An atomically thin sheet of In6Se5S (Cm) (2 ML) was studied in r2SCAN+D3(BJ) (remark: doubtful), where its ionisation energy equals 5.93 eV.
A (11-20) film of NiAl (about 8 Å thick ({110} on the underlying cubic axes), with Ga for the outermost Al) was studied in DFT (PBEsol), where its work function equals 4.33 eV.
Ir3Pt (Pm-3m) was studied in PET-OMAD-S (machine-learned potential), where its E_f equals 0.07 eV atom⁻¹.
the (110) ordered Mg0.5Zn0.5O surface (P4/mmm) (4.2 Å thin film) was studied in rigid-ion Morse (force field), where its specific surface energy equals 1.04 J/m^2.